Computed values

[r2SCAN] CaTiPt2 (space group P4/mmm, tetragonal): elastic constant (C11) = 147 GPa, elastic constant (C12) = 113 GPa, elastic constant (C13) = 84.7 GPa, elastic constant (C33) = 187 GPa, elastic constant (C44) = 42.4 GPa, elastic constant (C66) = 52.5 GPa
[r2SCAN] ScTi2AlN (space group P4/mmm, tetragonal): elastic constant (C11) = 229 GPa, elastic constant (C12) = 167 GPa, elastic constant (C13) = 71.2 GPa, elastic constant (C33) = 278 GPa, elastic constant (C44) = 85.8 GPa, elastic constant (C66) = 69.2 GPa
[r2SCAN] Y3ScRh4 (space group P4/mmm, tetragonal): elastic constant (C11) = 180 GPa, elastic constant (C12) = 84.6 GPa, elastic constant (C13) = 102 GPa, elastic constant (C33) = 174 GPa, elastic constant (C44) = 40.6 GPa, elastic constant (C66) = 38.9 GPa
[r2SCAN] Y3ScSi2C (space group Immm, orthorhombic): elastic constant (C44) = 51.3 GPa, elastic constant (C55) = 46.4 GPa, elastic constant (C66) = 61.6 GPa